We ran HISS on Hf₄Mn₂Fe₅Co intermetallic (space group No. 12) and found that its density of states within about 0.4 eV of the Fermi level is 0.282 states/eV per atom, its spin polarisation near the Fermi level is 20.34 % and its largest spin moment on one atom is 3.379 μB. We ran r²SCAN on Bi_Fe in L12 Fe₃Ge (doped with 8.33% bismuth) and found that its density of states within about 0.4 eV of the Fermi level is 0.547 states/eV per atom, its spin polarisation near the Fermi level is -39.03 %, its net spin moment of the cell is 30.15 μB and its largest spin moment on one atom is 2.866 μB. When 4Hc-TaSe2 (space group P63mc) is calculated with LDA, the density of states within about 0.4 eV of the Fermi level is 0.680 states/eV per atom. When a neutral N interstitial in Sc6Au5Ga (space group C2/m) (36-atom cell) is calculated with r²SCAN, the density of states within about 0.4 eV of the Fermi level is 0.617 states/eV per atom.